Calculated properties

MoIr (Pm-3m) / DFT-PBEsol / electronic density of states near the Fermi level (within about 0.2 eV) 1.933 states/eV per atom / mean Fermi speed 3.944 10⁵ m/s / ΔE (vs. Pmma phase) 686.3 meV/atom
HfZrTi2O8 (Cm) / DFT-r2SCAN / lattice parameter along the a axis 10.85 angstrom / unit-cell edge length b 3.926 angstrom / unit-cell parameter c 7.726 angstrom / volumetric mass density 5.313 g/cm^3 / mean nearest-neighbour (NN) spacing 1.954 angstrom / β angle of the conventional unit cell 110.5 °